{"formula": "Cu(100) (clean surface)", "case": "reaction MoCl5 → MoCl4* + Cl* at a full inhibitor layer of (dimethylamino)trimethylsilane (bound by SiMe3(NMe2) → SiC5H14N* + ½ H2; 2.0 per nm²), less one molecule per cell,, 1.01 nm² cell, gas at 10 Pa", "xc": "transition-state theory on optB88-vdW//r2SCAN+rVV10", "remark": "not checked against measurements; with estimated vibrations", "Arrhenius activation energy of the reaction from the adsorbed state (400 °C) [eV]": 0.35, "log10 of the rate constant of the reaction from the adsorbed state in s⁻¹ (400 °C)": 10.6, "log10 of the reverse rate constant in s⁻¹ (400 °C)": 11.2, "log10 of the forward rate per site in s⁻¹, ignoring the reverse reaction (400 °C)": 4.1}
{"formula": "Ru(0001) (clean surface)", "case": "reaction Hf(OtBu)4 → C16H35HfO4* + H* (by C-H scission; Hf(OtBu)4 = tetrakis(tert-butoxo)hafnium) at a full inhibitor layer of (dimethylamino)trimethylsilane (bound by SiMe3(NMe2) → SiC5H14N* + ½ H2; 1.9 per nm²), 1.57 nm² cell, gas at 10 Pa", "xc": "transition-state theory on rev-vdW-DF2//r2SCAN+rVV10", "remark": "not checked against measurements; an unconfirmed saddle; the inhibitors move aside, over an unknown barrier; with estimated vibrations", "Arrhenius activation energy of the reaction from the adsorbed state (250 °C) [eV]": 1.12, "log10 of the rate constant of the reaction from the adsorbed state in s⁻¹ (250 °C)": 0.5}
{"formula": "W(110) (clean surface)", "case": "reaction [C4H9S]* + Si2Cl6 → Cl* + [C4H9S]Si(SiCl3)Cl2 at a full inhibitor layer of butanethiol (bound by BuSH → C4H9S* + ½ H2; 6.1 per nm²), less one molecule per cell,, 1.48 nm² cell, gas at 10 Pa", "xc": "transition-state theory on rev-vdW-DF2//r2SCAN+rVV10", "remark": "not checked against measurements; from a constrained structure, not a true saddle; the reference layer relaxed to a lower form; the top may be a constrained point on the way into the layer; with estimated vibrations", "Arrhenius activation energy of the reaction from the adsorbed state (400 °C) [eV]": 1.95, "log10 of the rate constant of the reaction from the adsorbed state in s⁻¹ (400 °C)": -2.4, "log10 of the reaction probability per collision (400 °C)": -16.9}
{"formula": "clean TiN(100) surface", "case": "reaction Mo(cht)(CO)3 → Mo(cht)(CO)2* + CO* (and then CO leaves to the gas; Mo(cht)(CO)3 = tricarbonyl(cycloheptatriene)molybdenum) at a full inhibitor layer of bis(dimethylamino)dimethylsilane (bound by SiMe2(NMe2)2 → SiC4H12N* + C2H6N*; 1.1 per nm²), less one molecule per cell,, 1.78 nm² cell, gas at 10 Pa", "xc": "transition-state theory on optB88-vdW//r2SCAN+rVV10", "remark": "not checked against measurements; a spectator ligand has slipped on or left its metal; with estimated vibrations", "Arrhenius activation energy of the reaction from the adsorbed state (250 °C) [eV]": 0.51, "log10 of the rate constant of the reaction from the adsorbed state in s⁻¹ (250 °C)": 8.2, "log10 of the reverse rate constant in s⁻¹ (250 °C)": 6.1, "log10 of the reaction probability per collision (250 °C)": 0.0}
{"formula": "amorphous SiO2 film surface with an areal OH density of 4.1/nm²", "case": "reaction O-H* + Co(iPr-amd)2 → O-Co(iPr-amd)* + HiPr-amd (Co(iPr-amd)2 = bis(N,N'-diisopropylacetamidinato)cobalt) at a full inhibitor layer of (dimethylamino)trimethylsilane (bound by SiMe3(NMe2) + H* → SiC3H9* + C2H7N; 2.8 per nm²), 1.45 nm² cell, gas at 10 Pa", "xc": "transition-state theory on optB88-vdW//r2SCAN+rVV10", "remark": "not checked against measurements; a higher saddle may lie on the way; from a constrained structure, not a true saddle; one patch of a glass that a learned potential made; the slab has a lower form; the true top may be higher; with estimated vibrations", "Arrhenius activation energy of the reaction from the adsorbed state (250 °C) [eV]": 2.63, "log10 of the rate constant of the reaction from the adsorbed state in s⁻¹ (250 °C)": -16.0, "log10 of the reaction probability per collision (250 °C)": -25.8}
{"formula": "hydroxylated m-HfO2(-111) (2.3 terminal OH/nm², 2.3 bridging OH/nm²)", "case": "reaction [C4H9S]* + MoO2Cl2 → Cl* + [C4H9S]MoO2Cl* at a full inhibitor layer of butanethiol (bound by BuSH + OH* → C4H9S* + H2O; 3.8 per nm²), less one molecule per cell,, 1.31 nm² cell, gas at 10 Pa", "xc": "transition-state theory on r2SCAN+rVV10", "remark": "not checked against measurements; from a constrained structure, not a true saddle; with estimated vibrations", "Arrhenius activation energy of the reaction from the adsorbed state (400 °C) [eV]": 0.85, "log10 of the prefactor of the reaction from the adsorbed state in s⁻¹ (400 °C)": 13.2, "log10 of the rate constant of the reaction from the adsorbed state in s⁻¹ (400 °C)": 6.9, "log10 of the forward rate per site in s⁻¹, ignoring the reverse reaction (400 °C)": 4.2}
{"formula": "amorphous WO3 with 4.1 OH per nm² (a model of tungsten's native oxide)", "case": "reaction O-H* + HfCl4 → O-HfCl3* + HCl at a full inhibitor layer of 3-hexyne (bound by hexyne + H* → C6H11*; 2.7 per nm²), less one molecule per cell,, 1.46 nm² cell, gas at 10 Pa", "xc": "transition-state theory on rev-vdW-DF2//r2SCAN+rVV10", "remark": "not checked against measurements; one patch of a glass that a learned potential made; with estimated vibrations", "Arrhenius activation energy of the reaction from the adsorbed state (250 °C) [eV]": 0.61, "log10 of the rate constant of the reaction from the adsorbed state in s⁻¹ (250 °C)": 7.2, "log10 of the reaction probability per collision (250 °C)": -3.1}
{"formula": "bare C54-phase TiSi2(001)", "case": "reaction C6H9* + H2 → hexyne + H* at a full inhibitor layer of 3-hexyne (bound by hexyne → C6H9* + H*; 2.6 per nm²), 1.57 nm² cell, gas at 10 Pa", "xc": "transition-state theory on r2SCAN+rVV10", "remark": "this method missed its lab check on layers' densities and losses; the slab has a lower form", "Arrhenius activation energy of the reaction from the adsorbed state (250 °C) [eV]": 0.64, "log10 of the prefactor of the reaction from the adsorbed state in s⁻¹ (250 °C)": 12.5, "log10 of the rate constant of the reaction from the adsorbed state in s⁻¹ (250 °C)": 6.3, "log10 of the reaction probability per collision (250 °C)": -13.7}
{"formula": "amorphous MoO3 with 4.1 OH per nm² (a model of molybdenum's native oxide), carrying the product of Ru(cymene)(chd) → Ru(cymene)* + chd", "case": "reaction Ru(cymene)* + H2 → Ru(H2)* + cymene, 1.46 nm² cell, gas at 10 Pa", "xc": "transition-state theory on optB88-vdW//r2SCAN+rVV10", "remark": "not checked against measurements; a lower path may exist; from a constrained structure, not a true saddle; includes a rearrangement of the surface; one patch of a glass that a learned potential made; the precursor's own reaction is doubtful; with estimated vibrations", "Arrhenius activation energy of the reaction from the adsorbed state (250 °C) [eV]": 1.14, "log10 of the rate constant of the reaction from the adsorbed state in s⁻¹ (250 °C)": 3.2}
{"formula": "Ge(100)-(2×1), with one H on each dimer atom", "case": "reaction Ge-H* + SiHCl3 → Ge-Cl* + SiH2Cl2, 1.28 nm² cell, gas at 10 Pa", "xc": "transition-state theory on optB88-vdW//r2SCAN+rVV10", "remark": "r2SCAN+rVV10 missed its lab check on sticking probabilities", "Arrhenius activation energy of the reaction from the adsorbed state (250 °C) [eV]": 1.18, "log10 of the rate constant of the reaction from the adsorbed state in s⁻¹ (250 °C)": 1.1, "log10 of the reverse rate constant in s⁻¹ (250 °C)": 1.6, "log10 of the reaction probability per collision (250 °C)": -12.2}
{"formula": "amorphous Si3N4 with 4.3 NH2 and 4.3 NH per nm²", "case": "reaction N-H* + Ru(EtCp)2 → N-Ru(EtCp)* + EtCpH (Ru(EtCp)2 = bis(ethylcyclopentadienyl)ruthenium) at a full inhibitor layer of phenol (bound by phenol → C6H5O* + H*; 1.7 per nm²), less one molecule per cell,, 1.16 nm² cell, gas at 10 Pa", "xc": "transition-state theory on r2SCAN+rVV10", "remark": "not checked against measurements; an unconfirmed saddle; its edge-sharing tetrahedra may be unusually reactive; one patch of a glass that a learned potential made; the slab has a lower form; with estimated vibrations", "Arrhenius activation energy of the reaction from the adsorbed state (250 °C) [eV]": 2.34, "log10 of the prefactor of the reaction from the adsorbed state in s⁻¹ (250 °C)": 12.9, "log10 of the rate constant of the reaction from the adsorbed state in s⁻¹ (250 °C)": -9.6, "log10 of the reverse rate constant in s⁻¹ (250 °C)": 9.1, "log10 of the reaction probability per collision (250 °C)": -20.6}
{"formula": "clean c-TaN(100), distorted", "case": "reaction RuCpEt(CO)2 → Ru(C5H5)(CO)2* + Et* (RuCpEt(CO)2 = dicarbonyl(cyclopentadienyl)(ethyl)ruthenium), 1.54 nm² cell, gas at 10 Pa", "xc": "transition-state theory on optB88-vdW//r2SCAN+rVV10", "remark": "r2SCAN+rVV10 missed its lab check on sticking probabilities; a structure isn't fully relaxed; its electronic state is in doubt; the ideal slab's distortion is peculiar to this cell", "Arrhenius activation energy of the reaction from the adsorbed state (250 °C) [eV]": 0.60, "log10 of the rate constant of the reaction from the adsorbed state in s⁻¹ (250 °C)": 7.4, "log10 of the reverse rate constant in s⁻¹ (250 °C)": -3.4, "log10 of the reaction probability per collision (250 °C)": 0.0}